{"compound": "4H-silicon carbide", "system": "Cl-for-C substitution, 4H polytype, charge +3, C3v symmetry", "method": "PBEsol at r2SCAN's lattice", "average Cl–Si bond length over 4 bonds to the defect Cl [angstrom]": 2.296}